Simulation summary

When a Zn atom (with a share of the trapped electrons; neighbours O at 1.96 and 1.98 Å; H at 2.00 Å; nearest metal Ga at 2.47 Å; 1.53 Å from the defect) at an O vacancy holding one H (charge -1; as H on metal; the missing O was bonded to 1 In, 1 Ga and 1 Zn; nearest metals Zn at 1.5 Å, Ga at 1.8 Å, In at 2.0 Å, Ga at 2.7 Å and Zn at 3.5 Å) in amorphous In-Ga-Zn oxide (In:Ga:Zn = 2:1:1) is calculated with r²SCAN (remark: not checked against measurements; a learned potential made the glass; the structure isn't a minimum in HSE06; it may ionize in a larger cell; metals trap two of the electrons, and in HSE06 such forms are almost never as stable as charge +1; without the cell's charged background, about 0.2 eV higher per unit of positive charge; with the core hole its sign may differ), the initial-state ΔBE(Zn 1s) vs. the Zn mean in the defect-free film is 1.15 eV and the initial-state Zn 1s core-level binding energy shift relative to the same atom in the defect-free structure is 1.09 eV. When the etch step (*Ge)(*Si)(*SiH)GeH + H2O(g) → (*Si)(*SiH)GeH(OH) + *GeH (H2O breaking the Ge-Ge back bond) on Si0.5Ge0.5(100)-(2×1), with one H on each dimer atom (at the Ge that starts bonded to H at 1.54, Si at 2.40, Si at 2.46 and Ge at 2.44 Å, whose 2.44 Å bond breaks, 1.22 nm² cell) is calculated with HSE06-D3(BJ)//r2SCAN+rVV10 with a ωB97M-V cluster correction (remark: r2SCAN+rVV10 missed its lab check on barriers; one random arrangement of the alloy), the E(TS) − E(adsorbed reactants) is 1.97 eV, the transition-state energy relative to the separated reactants is 1.72 eV, the reverse activation barrier is 0.86 eV and the largest energy rise from any state to a later one on the reaction profile (overall barrier) is 1.97 eV. We ran PBEsol on r2SCAN geometries on the O PKA in hafnium oxide HfO2 (baddeleyite, monoclinic, a < b < c, β = 99°, PKA with 3 Hf nearest bonded neighbours, 192 atoms, 0 K, PKA [0.56 1 0.7], angle to a bonded-neighbour direction 55°, impact parameter 0.8 Å relative to the O atom 2.7 Å ahead, ER = 35.7 eV, single trajectory) (remark: not checked against measurements) and found that its trajectory's peak potential energy above that of the defect-free crystal is 23.65 eV. We ran r2SCAN+rVV10 on a free-standing (010) slab of polar orthorhombic (Pca21) Hf0.5Zr0.5O2 with 6 cation layers (polar axis c, Hf and Zr in alternate planes, 2×1 cell, bare, doped with 2 La for Hf and 1 O vacancy per 53 Å² cell, dopants in the outermost cation layer) (remark: not checked against measurements; includes a lasting rearrangement of the host; the k-mesh can miss a band edge) and found that its ionisation potential of the dopant-side surface is 5.86 eV, its ionization energy I of the face farther from the dopants is 8.07 eV, its EA (surface nearest the dopants) is 1.80 eV, its χ (surface far from the dopants) is 4.00 eV and its computed band gap Eg (counting any surface states) is 4.07 eV. When the reaction O-Sn(iPr)(NMe2)2* + H2O → O-Sn(iPr)(NMe2)(OH)* + HNMe2 (co-reactant's ligand exchange; following O-H* + Sn(iPr)(NMe2)3 → O-Sn(iPr)(NMe2)2* + HNMe2; the grafted Sn is bonded to one O of the surface) on hydroxylated (111) surface of bixbyite-type In2O3, bearing 3.4 bridging OH groups per square nanometre (lateral cell area of 1.78 nm²) is calculated with rev-vdW-DF2//r2SCAN+rVV10 (remark: not checked against measurements), the precursor-state adsorption energy before reaction (negative = bound) is -0.63 eV, the energy of reaction between isolated reactants and isolated products is 0.16 eV, the overall reaction energy at the best site found, separated reactants to separated products is -0.17 eV, the reaction energy ΔE, separated reactants → adsorbed products (before desorption) is -0.99 eV and the desorption energy of the gas-phase product is 1.15 eV. We ran harmonic transition-state theory on RPBE//rev-vdW-DF2 on CH3CH2OH* → CH3CHOH* + H* on Ru(0001) already carrying 2.9 × 10¹⁴ CH2CHCH2/cm² (lateral cell area: 1.02 nm²) (remark: any barrier to entering the layer is left out) and found that its log10 of the reactive uptake coefficient at 300 °C, excluding site blocking by the layer is -16.5. We ran PBEsol on HSE06 geometries on Zr-site Ga (GaZr) in monoclinic ZrO2 (charge 0, spin 1/2, about C1 symmetry, nucleus: Zr with 7 O at 2.03 to 2.28 Å, 2.28 Å from the atom with the most spin) (remark: a lower, rearranged state exists; the isotropic part is numerically unsure by about 3 MHz; the isotropic part lacks core polarization) and found that its a_iso(⁹¹Zr) is 6.99 MHz. We ran r2SCAN+rVV10 on the band of the W-O stretch of O bonded to Ga and W (mixed with the Ga-O stretch of O bonded to Ga and W; one mode per cell) at the reacting site after the step O-WF5* + H2O → O-WF4(OH)* + HF (earlier: WF6 binds at O-H and loses F as HF) on a-InGaZnO4 surface at a coverage of 6.9 OH/nm² (A_cell = 1.2 nm²) (remark: not checked against measurements; one small patch, and a learned potential made the glass; the product may have lower forms) and found that its infrared intensity per cell for polarization perpendicular to the surface is 30 km/mol. When O-site N (NO) in alpha-SnO (charge -1, S4 but nearly D2d symmetry, local vibrational mode: the only one, 2-fold degenerate) is calculated with r²SCAN (remark: its lab check passed, but had no case like this), the harmonic ¹⁴N → ¹⁵N isotope shift for the defect N atom is -13.7 1/cm. When an O atom (bonded to 3 Ga at 1.86 to 2.09 Å) in amorphous In-Ga oxide (In:Ga = 1:5) (defect-free, quenched sample 3) is calculated with r²SCAN (remark: such values missed their lab check; a learned potential made the glass), the ¹⁷O QCC (C_Q) is 3.67 MHz and the electric field gradient asymmetry parameter is 0.50. We ran r²SCAN on an O vacancy plus H close to the interface between amorphous Al2O3 and β-phase Ga2O3(-201) (in the amorphous Al2O3, 3.1 Å away from interface 1) (remark: one site in one model; a lower structure may be missing; the passivant doesn't stay bonded at the defect; includes a wider rearrangement of the stack; its depth differs with its charge; not checked against measurements) and found that its binding energy (positive if bound) relative to a free H atom (Fermi level at the VBM of β-Ga2O3) is 4.47 eV and its binding energy (positive if bound) relative to a free H atom (Fermi level at mid-gap of β-Ga2O3) is 2.96 eV. We ran HISS + one-dimensional multiphonon theory with HSE06 coupling on C on N's site next to interstitial H in β-Si3N4 (space group P63/m) (on the N site with 3 Si neighbours at a mean 1.74 Å, net spin 1 μB at charge -1 and 0 μB at charge -2, in a metastable form at charge -1) (remark: one charge is never the lowest (negative U); the pair isn't bound at some charges; one vibration describes it poorly; such values missed their lab check badly, and real capture can be far faster) and found that its σn (direct multiphonon, 300 K, q = -1) is 2.5e-18 cm². When Si3Ge (P-4m2) with Tl on 12.5% of the Ge sites (1.5×10²¹ cm⁻³) (ordered alloy, periodic array of neutral dopants, at the undoped r2SCAN lattice, no spin-orbit coupling) is calculated with LAK on r2SCAN geometries (remark: not checked against measurements), the M_rms·V_cell for dopant scattering of holes (q = 0.81 Å⁻¹, states 0.34 eV from Ev) is 180 eV Å³. When Ta (space group Im-3m) (shear plane (123), shear direction [-1-11], remaining stresses zero) is calculated with r²SCAN, the d(Ta–Ta) (most elongated Ta–Ta bond, shear strain γ = 0%) is 3.303 Å, the d(Ta–Ta) (most elongated Ta–Ta bond, shear strain γ = 1.4%) is 3.327 Å, the d(Ta–Ta) (most elongated Ta–Ta bond, shear strain γ = 3.5%) is 3.364 Å, the d(Ta–Ta) (most elongated Ta–Ta bond, shear strain γ = 7%) is 3.424 Å, the d(Ta–Ta) (most elongated Ta–Ta bond, shear strain γ = 10.5%) is 3.485 Å and the d(Ta–Ta) (most elongated Ta–Ta bond, shear strain γ = 14%) is 3.538 Å. We ran PBEsol ΔSCF on r2SCAN+rVV10 geometries on a Ta atom (in C8H24N4Ta; bonded to 4 N, and to 2 O of the surface) of the adsorbed product of the step O-H* + Ta(NMe2)5 → O-Ta(NMe2)4* + HNMe2 on a-Ta2O5 with OH coverage of 4.7 nm⁻² (θ = 0.79 nm⁻²) (remark: not checked against measurements; one small patch, and a learned potential made the glass; the surface is metastable, as it has a lower form; the product may have lower forms; less sure for a transition metal in a compound) and found that its Ta 4f7/2 binding energy shift with respect to the Ta atom bonded to 5 N in Ta(NMe2)5 vapour is -0.08 eV. When a Zn atom (bonded to 4 O; 2.81 Å from the defect) at an O vacancy (charge +2; the missing O was bonded to 4 Zn; nearest metals Zn at 2.2 Å, Zn at 2.4 Å, Zn at 2.5 Å, Zn at 2.8 Å and Zn at 3.5 Å) in amorphous In-Zn oxide (In:Zn = 1:3) is calculated with r²SCAN (remark: not checked against measurements; a learned potential made the glass; without the cell's charged background, about 0.2 eV higher per unit of positive charge; with the core hole its sign may differ), the initial-state ΔBE(Zn 1s) vs. the Zn mean in the defect-free film is 0.56 eV and the initial-state Zn 1s core-level binding energy shift relative to the same atom in the defect-free structure is 0.76 eV.